Simulation summary

* cesium niobium vanadium bromide (Cs$_2$NbVBr$_6$) (P$\bar{3}$m1, No. 164), element: Nb: r2SCAN+U+rVV10 main component V$_{zz}$ of the niobium EFG tensor -0.04 10²¹ V/m², asymmetry parameter of the electric field gradient at the niobium site 0.34, quadrupole coupling of ⁹³Nb 0.31 MHz, highest ⁹³Nb NQR transition frequency ν$_{NQR}$ 0.05 MHz